Simulation summary

| Compound | System | Theory | Result |
|---|---|---|---|
| zb-GaN:Zn,Mo with Zn on 37.5% and Mo on 12.5% of cation sites | fully relaxed, single Ga24Zn18Mo6N48 SQS | r²SCAN+rVV10 | effective coordination number around Ga 3.8; mean bond distance of Ga to its bonded neighbours 1.938 Å; effective coordination number around Zn 3.7; mean bond distance of Zn to its bonded neighbours 2.007 Å; effective coordination number around Mo 3.9; mean bond distance of Mo to its bonded neighbours 1.866 Å |
| gallium and vanadium co-doped ZrO2, antipolar orthorhombic phase (Pbca), at 9.38% and 9.38% of cation sites, respectively | fully relaxed, single Zr26Ga3V3O64 SQS | r²SCAN+rVV10 | effective coordination number around Ga 5.5; mean bond distance of Ga to its bonded neighbours 2.010 Å; effective coordination number around Zr 6.7; mean bond distance of Zr to its bonded neighbours 2.140 Å; effective coordination number around V 4.3; mean bond distance of V to its bonded neighbours 1.815 Å |
| layered hexagonal (held flat) GaN with Ca on 18.8% of the cation sites and compensating vacancies on 6.25% of the N sites | stress-free, one quasi-random Ga39Ca9N45 cell | r²SCAN+rVV10 | effective coordination number around Ga 3.5; mean bond distance of Ga to its bonded neighbours 1.950 Å; effective coordination number around Ca 3.9; mean bond distance of Ca to its bonded neighbours 2.291 Å; effective coordination number around N 3.4; mean bond distance of N to its bonded neighbours 1.968 Å |
| layered hexagonal (held flat) GaN with In on 8.33% of the cation sites | clamped to the wurtzite phase's (0001) plane at +2% biaxial strain, one quasi-random Ga44In4N48 cell | r²SCAN+rVV10 | effective coordination number around Ga 3.2; mean bond distance of Ga to its bonded neighbours 1.885 Å; effective coordination number around In 3.9; mean bond distance of In to its bonded neighbours 2.101 Å; effective coordination number around N 3.1; mean bond distance of N to its bonded neighbours 1.893 Å |